* cubic Fr<sub>2</sub>KPuBr<sub>6</sub> (space group Fm-3m): HSE06 calculated smallest valence-to-conduction band separation at the same k-point 3.61 eV
* triclinic YPdF<sub>6</sub> (space group P-1): HSE06 calculated smallest valence-to-conduction band separation at the same k-point 2.81 eV
* triclinic C<sub>4</sub>H<sub>14</sub>N<sub>2</sub>O<sub>16</sub>Se<sub>6</sub>Zn<sub>2</sub> (space group P-1): HSE06 calculated smallest valence-to-conduction band separation at the same k-point 5.21 eV, calculated E<sub>g</sub> (with SOC) 5.21 eV
* tetragonal SrEuZnN<sub>2</sub> (space group I4mm): HSE06 calculated smallest valence-to-conduction band separation at the same k-point 0.60 eV
* monoclinic K<sub>4</sub>CdO<sub>3</sub> (space group Cc): HSE06 calculated smallest valence-to-conduction band separation at the same k-point 2.41 eV, calculated E<sub>g</sub> (with SOC) 2.41 eV
* monoclinic KFePt<sub>3</sub>O<sub>8</sub> (space group Cm): HSE06 calculated smallest valence-to-conduction band separation at the same k-point 2.89 eV, calculated E<sub>g</sub> (with SOC) 2.84 eV
* monoclinic KCuCo<sub>3</sub>O<sub>8</sub> (space group C2/m): HSE06 calculated smallest valence-to-conduction band separation at the same k-point 2.33 eV
* tetragonal Sr<sub>3</sub>Y<sub>2</sub>O<sub>6</sub> (space group I4/mmm): HSE06 calculated smallest valence-to-conduction band separation at the same k-point 4.39 eV, calculated E<sub>g</sub> (with SOC) 4.08 eV
* Ba3EuIr2O9 (space group C2/c): HSE06 calculated smallest valence-to-conduction band separation at the same k-point 0.42 eV
* orthorhombic BaCeCuSeS<sub>2</sub> (space group Cmcm): r²SCAN+rVV10 calculated smallest valence-to-conduction band separation at the same k-point 0.41 eV
* CaSO3 (space group P21/c): HSE06 calculated smallest valence-to-conduction band separation at the same k-point 6.56 eV, calculated E<sub>g</sub> (with SOC) 6.45 eV
* K3Ni2O4 (space group P21/m): r²SCAN+U calculated smallest valence-to-conduction band separation at the same k-point 1.02 eV